DFT results

Crystal	Symmetry	Case	Functional	Remark	Result
alpha-aluminum(III) oxide	R-3c, #167	Fe_{Al}, charge 0, spin 5/2, about C3 symmetry	DD-PBE0 on HSE06 geometries	-	integrated spin density summed over all Al sites 0.02 electrons; integrated spin density summed over all Fe sites 4.33 electrons; integrated spin density summed over all O sites 0.65 electrons
gas-phase reaction SnBr4 + H2S → SnBr3(SH) + HBr	-	-	ωB97M-V//PBE0-D3(BJ)	not checked against measurements; the barrier from the reactants' complex may be much higher	enthalpy of activation at 298 K (one step, relative to separated reactants) 90.0 kJ/mol; Δ‡G (one step, 298 K, 1 bar, from separated reactants) 131 kJ/mol; Δ‡G (one step, 500 K, 1 bar, from separated reactants) 159 kJ/mol; Δ‡G (one step, 700 K, 1 bar, from separated reactants) 186 kJ/mol
clean W(110)	-	tetrakis(dimethylamido)hafnium adsorbed on a full inhibitor layer of iodoethane (bound by EtI → C2H4* + I* + ½ H2; 2.7 per nm²), less one molecule per cell,, 1.48 nm² cell	r²SCAN+rVV10	not checked against measurements; the reference layer relaxed to a lower form	molecular adsorption energy (negative if bound) -1.06 eV
wurtzite AlN with Mg on 12.5% of the cation sites and Hf on 12.5% of the cation sites, with the dopants filling adjacent basal planes in turn	-	stress-free, Al36Mg6Hf6N48 cell, single domain	r²SCAN	not checked against measurements	elastic modulus C11 337 GPa; elastic modulus C12 120 GPa; elastic modulus C13 110 GPa; elastic modulus C33 320 GPa; elastic modulus C44 81 GPa